Task: estimate the RPBE//rev-vdW-DF2 result for the reaction Ru(Me-amd)(CO)* → Ru(Me-amd)* + CO* on Al/Ru-terminated RuAl(110) (Me-amd: N,N'-dimethylacetamidinate).
Answer: activation barrier from the adsorbed reactant 0.55 eV

Q: What does optB88-vdW//rev-vdW-DF2 give for the decomposition Si(CH3)2(CHCH2)* → Si(CH3)(CHCH2)* + CH3* on CuAl(001) in its η2 phase (Al/Cu-terminated, axes b < c < a) (remark: the same calculation in rev-vdW-DF2 missed its lab check; the saddle has no imaginary mode on a rigid slab; the surface itself rearranges)?
A: The activation barrier from the adsorbed reactant is 1.14 eV.

Task: estimate the optB88-vdW//rev-vdW-DF2 result for the reaction SiH3CH3* → SiH2CH3* + H* on Si-terminated IrSi(011) (axes b < a < c) precovered with 4.4 PF3 per nm² (1.57 nm² cell) (remark: the same calculation in rev-vdW-DF2 missed its lab check on clean surfaces' barriers).
Answer: activation barrier from the adsorbed reactant 0.29 eV and reverse activation barrier from the separately adsorbed products 0.69 eV

Q: What does RPBE//rev-vdW-DF2 give for the loss of one H atom from adsorbed Ir(CH2CHCH2)(CO)3 to the Ir(111) surface, leaving Ir(CH2CHCH)(CO)3* and H*, at a CH2CHCH2 precoverage of 3.1 per nm² (surface cell area 1.61 nm²) (remark: a bond is so stretched that an adsorbate may be little more than its pieces; a ligand is bound by another atom than usual; the barrier may be far too high, as the path may not begin at the reactant's lowest pose; the reactant is unbound in this method, so this means little)?
A: The activation barrier from the adsorbed reactant is 0.97 eV.

Task: estimate the r2SCAN+rVV10//rev-vdW-DF2 result for the reaction Al(dmap)Cl* → Al(dmap)* + Cl* on Al-terminated NiAl(100) (dmap: 1-dimethylamino-2-propoxide) (remark: the same calculation in rev-vdW-DF2 missed its lab check).
Answer: activation barrier from the adsorbed reactant 0.14 eV

Q: What does RPBE//rev-vdW-DF2 give for the cleavage of AlI3* into AlI2* and I* on the (111) face of Al/Sc-terminated Al3Sc predosed with 2.5 acac per square nanometre (2.03 nm² cell, acac: acetylacetonate) (remark: the layer rearranges into a higher form than its reference, and a lower one may exist; an adsorbed state may be short-lived; the reactant is unbound in this method, so this means little)?
A: The activation barrier from the adsorbed reactant is 0.04 eV.

Q: What does rev-vdW-DF2 give for the dissociation of adsorbed H2 into 2 H adatoms on Mo(110) with CH2CHCHCH2 preadsorbed at 1.8 nm⁻² (surface cell area 1.12 nm²) (remark: this method missed its lab check on clean surfaces' barriers; the layer has a lower arrangement that the search missed)?
A: The activation barrier from the adsorbed reactant is 0.17 eV, the reverse activation barrier from the separately adsorbed products is 1.33 eV and the energy of the transition state relative to the gas-phase reactant is -0.32 eV.

Q: What does RPBE//rev-vdW-DF2 give for the reaction Ni(CH2CHCH2)(Cp)* → Ni(CH2CHCH2)* + (Cp)* on Ni/Si-terminated NiSi(111) precovered with 5.2 Cl per nm² (surface cell area 1.16 nm²) (remark: the saddle has no imaginary mode on a rigid slab; the layer rearranges into a higher form than its reference, and a lower one may exist; the search may have missed a lower arrangement of the layer; DFT didn't follow the whole path; the reactant is unbound in this method, so this means little)?
A: The activation barrier from the adsorbed reactant is 1.87 eV.

Q: What does optB88-vdW//rev-vdW-DF2 give for the splitting of H2* into 2 H* on CoAl(110) terminated by both Al and Co, with N(CH3)2 precoverage of 3.3 per nm² (surface cell area 0.91 nm²) (remark: the same calculation in rev-vdW-DF2 missed its lab check on clean surfaces' barriers; the saddle is mainly another motion than the bond's breaking)?
A: The activation barrier from the adsorbed reactant is 0.15 eV, the reverse activation barrier from the separately adsorbed products is 1.41 eV and the energy of the transition state relative to the gas-phase reactant is 0.04 eV.

Task: estimate the rev-vdW-DF2 result for Al(C2H5)3* → Al(C2H5)2* + C2H5* on Al-terminated Al3Ti(110) with 17.1 preadsorbed Al atoms/nm² (surface cell area 1.4 nm²) (remark: this method missed its lab check on clean surfaces' barriers; the surface itself rearranges).
Answer: activation barrier from the adsorbed reactant 0.17 eV and energy of the transition state relative to the gas-phase reactant -0.78 eV

Task: estimate the optB88-vdW//rev-vdW-DF2 result for the reaction N2H4* → 2 NH2* on Rh(211) precovered with 1.7 (MeCp) per nm² (surface cell area 1.78 nm²) (remark: the same calculation in rev-vdW-DF2 missed its lab check on clean surfaces' barriers; the layer has a lower arrangement that the search missed).
Answer: activation barrier from the adsorbed reactant 0.39 eV and reverse activation barrier from the separately adsorbed products 2.65 eV

Q: What does r2SCAN+rVV10//rev-vdW-DF2 give for surface reaction COOH* → CO* + OH* over Al-terminated D0_23-ZrAl3(110) (remark: the same calculation in rev-vdW-DF2 missed its lab check)?
A: The activation barrier from the adsorbed reactant is 0.93 eV.

Task: estimate the r2SCAN+rVV10//rev-vdW-DF2 result for the reaction AlH(CH3)2* → Al(CH3)2* + H* on Al-terminated Al3Ta(110) precovered with 8.6 CH3O per nm² (1.4 nm² cell) (remark: the same calculation in rev-vdW-DF2 missed its lab check on clean surfaces' barriers; the surface itself rearranges; the layer rearranges into a higher form than its reference, and a lower one may exist; an adsorbed state may be short-lived; the layer has a lower arrangement that the search missed; the barrier may be too low, as DFT didn't follow the whole path).
Answer: activation barrier from the adsorbed reactant 0.52 eV

Q: What does r2SCAN+rVV10//rev-vdW-DF2 give for the loss of one H atom from adsorbed CHCHCHCHCO to the Pt(111) surface, leaving CCHCHCHCO* and H* (remark: the same calculation in rev-vdW-DF2 missed its lab check)?
A: The activation barrier from the adsorbed reactant is 0.48 eV.

Task: estimate the optB88-vdW//rev-vdW-DF2 result for SiFI3(ads) → SiFI2(ads) + I(ads) on Si-terminated Mo5Si3(110) (remark: the same calculation in rev-vdW-DF2 missed its lab check).
Answer: activation barrier from the adsorbed reactant 0.15 eV and energy of the transition state relative to the gas-phase reactant -0.72 eV

Q: What does optB88-vdW//rev-vdW-DF2 give for the reaction Ti(N(CH3)2)3(Cp)* → Ti(N(CH3)2)3* + (Cp)* on Si/Ti-terminated C54-TiSi2(131) (axes a < b < c) (remark: the same calculation in rev-vdW-DF2 missed its lab check; an adsorbate's ring lies on the surface, and has nearly left its metal)?
A: The activation barrier from the adsorbed reactant is 0.15 eV.

Task: estimate the optB88-vdW//rev-vdW-DF2 result for SiH2Cl2* → SiHCl2* + H* on Co/Si-terminated CoSi(100) with 4.3 preadsorbed PF3 per nm² (surface cell area 1.17 nm²) (remark: the same calculation in rev-vdW-DF2 missed its lab check on clean surfaces' barriers).
Answer: activation barrier from the adsorbed reactant 0.17 eV, reverse activation barrier from the separately adsorbed products 0.32 eV, energy of the transition state relative to the gas-phase reactant -0.73 eV and energy of the transition state less that on the clean surface, both relative to the gas 0.54 eV

Task: estimate the r2SCAN+rVV10//rev-vdW-DF2 result for the reaction AlCpI2* → AlI2* + (Cp)* on Al/Ir-terminated IrAl(110) (remark: the same calculation in rev-vdW-DF2 missed its lab check; an adsorbate's ring lies on the surface, and has nearly left its metal; further bonds break past the saddle).
Answer: activation barrier from the adsorbed reactant 0.87 eV

Q: What does optB88-vdW//rev-vdW-DF2 give for the reaction CH3CH(CH3)CH3* → CH3CH(CH2)CH3* + H* on Al-terminated γ-TiAl(110) precovered with 4.4 Al(CH3) per nm² (surface cell area 1.37 nm²) (remark: the same calculation in rev-vdW-DF2 missed its lab check on clean surfaces' barriers)?
A: The activation barrier from the adsorbed reactant is 1.80 eV, the reverse activation barrier from the separately adsorbed products is 0.94 eV, the energy of the transition state relative to the gas-phase reactant is 1.32 eV and the energy of the transition state less that on the clean surface, both relative to the gas is 0.11 eV.

Task: estimate the optB88-vdW//rev-vdW-DF2 result for the reaction Me-amd* → CH3NC(CH3)NCH2* + H* on Co/Si-terminated CoSi2(110) (Me-amd: N,N'-dimethylacetamidinate) (remark: the same calculation in rev-vdW-DF2 missed its lab check).
Answer: activation barrier from the adsorbed reactant 1.04 eV

Task: estimate the r2SCAN+rVV10//rev-vdW-DF2 result for H2* → 2 H* on Si-terminated NiSi2(111) at 15.6 Si nm⁻² precoverage (surface cell area 1.15 nm²) (remark: the same calculation in rev-vdW-DF2 missed its lab check on clean surfaces' barriers).
Answer: activation barrier from the adsorbed reactant 0.98 eV, reverse activation barrier from the separately adsorbed products 1.31 eV, energy of the transition state relative to the gas-phase reactant 0.94 eV and energy of the transition state less that on the clean surface, both relative to the gas 0.20 eV

Q: What does optB88-vdW//rev-vdW-DF2 give for the reaction Al(N(CH3)2)2(dmap)* → Al(N(CH3)2)2* + dmap* on Al-terminated Ni2Al3(10-11) (dmap: 1-dimethylamino-2-propoxide) (remark: the same calculation in rev-vdW-DF2 missed its lab check; the barrier may be too low, as DFT didn't follow the whole path)?
A: The activation barrier from the adsorbed reactant is 0.58 eV and the energy of the transition state relative to the gas-phase reactant is -2.59 eV.

Q: What does rev-vdW-DF2 give for the loss of one H atom from adsorbed CH3CH2OH to the Ru(0001) surface, leaving CH3CH2O* and H*, at a PF3 precoverage of 2.9 per nm² (surface cell area 1.02 nm²) (remark: this method missed its lab check on clean surfaces' barriers)?
A: The activation barrier from the adsorbed reactant is 0.81 eV, the reverse activation barrier from the separately adsorbed products is 1.42 eV and the energy of the transition state less that on the clean surface, both relative to the gas is -0.08 eV.

Task: estimate the optB88-vdW//rev-vdW-DF2 result for Si2Cl6* → SiCl2SiCl3* + Cl* over Si-terminated TaSi2(10-12) in the presence of 6.5 CH3O per nm² (surface cell area 1.53 nm²) (remark: the same calculation in rev-vdW-DF2 missed its lab check on clean surfaces' barriers; the surface itself rearranges; the barrier may be too low, as DFT didn't follow the whole path).
Answer: activation barrier from the adsorbed reactant 1.14 eV and energy of the transition state relative to the gas-phase reactant 0.56 eV

Task: estimate the optB88-vdW//rev-vdW-DF2 result for the HfSi(210) surface reaction Si3H8* → SiH3SiHSiH3* + H* (Si-terminated slab, cell edges b < c < a) (remark: the same calculation in rev-vdW-DF2 missed its lab check; an adsorbate has partly split; the barrier may be too low, as DFT didn't follow the whole path).
Answer: activation barrier from the adsorbed reactant 0.62 eV

Q: What does RPBE//rev-vdW-DF2 give for the reaction SiH2I2* → SiH2I* + I* on Si-terminated tetragonal WSi2(112) precovered with 5.6 I per nm² (1.24 nm² cell) (remark: the surface itself rearranges; the layer has a lower arrangement that the search missed; the layer rearranges into a higher form than its reference, and a lower one may exist; may include a further rebuilding of the surface; the reactant is unbound in this method, so this means little)?
A: The activation barrier from the adsorbed reactant is 3.01 eV.

Task: estimate the RPBE//rev-vdW-DF2 result for decomposition of SiH2I2* to SiHI2* + H* on Ru/Si-terminated RuSi(110) in the CsCl structure type, preloaded with 14.4 Si/nm² (surface cell area 0.97 nm²) (remark: the surface itself rearranges; the reactant is unbound in this method, so this means little).
Answer: activation barrier from the adsorbed reactant 0.68 eV

Q: What does rev-vdW-DF2 give for the reaction Ta(NH2)Cp(CO)2* → Ta(NH2)Cp(CO)* + CO* on N-terminated ε-TaN(10-11) (remark: this method missed its lab check)?
A: The activation barrier from the adsorbed reactant is 0.34 eV.

Q: What does RPBE//rev-vdW-DF2 give for the reaction Al(CH3)2Cl* → Al(CH3)2* + Cl* on Al-terminated θ-CuAl2(001) precovered with 1.1 iPr-amd per nm² (1.83 nm² cell, iPr-amd: N,N'-diisopropylacetamidinate)?
A: The activation barrier from the adsorbed reactant is 0.22 eV and the energy of the transition state relative to the gas-phase reactant is 0.09 eV.

Task: estimate the optB88-vdW//rev-vdW-DF2 result for MoOCl4(a) → MoCl4(a) + O(a) on Si-terminated Mo3Si(110) predosed to a coverage of 7.4 Cl atoms/nm² (surface cell area 1.35 nm²) (remark: the same calculation in rev-vdW-DF2 missed its lab check on clean surfaces' barriers; the layer rearranges into a higher form than its reference, and a lower one may exist).
Answer: activation barrier from the adsorbed reactant 1.47 eV

Q: What does rev-vdW-DF2 give for the MoSi2(110) surface step SiI2(a) → SiI(a) + I(a) (tetragonal phase, Mo/Si-terminated) (remark: this method missed its lab check; the saddle has no imaginary mode on a rigid slab)?
A: The activation barrier from the adsorbed reactant is 0.01 eV and the energy of the transition state relative to the gas-phase reactant is -3.37 eV.

Q: What does optB88-vdW//rev-vdW-DF2 give for the surface reaction Hf(NH2)I4_ads → Hf(NH2)I3_ads + I_ads on HfN(100), Hf/N termination (remark: the same calculation in rev-vdW-DF2 missed its lab check)?
A: The activation barrier from the adsorbed reactant is 0.23 eV.